At the r2SCAN ΔSCF on r2SCAN+rVV10 geometries level, a Mo atom (bonded to 5 Cl, and to 2 Mo of the surface) of intact adsorbed MoCl5 on bare Mo(110) (coverage 0.89 per nm²) (remark: its lab check passed, but had no case like this; may be in another magnetic state; at best metastable, as a reacted form is lower; less sure for a transition metal in a compound) shows a core-level Mo 3d5/2 binding energy (from the Fermi level, calibrated to one measured line) of 227.97 eV, a core-level Mo 3d5/2 binding-energy shift (relative to the substrate's own line) of 0.07 eV, an initial-state part of the Mo 3d5/2 shift (relative to the substrate's own line) of 0.33 eV and a final-state (screening) part of the Mo 3d5/2 shift (relative to the substrate's own line) of -0.26 eV.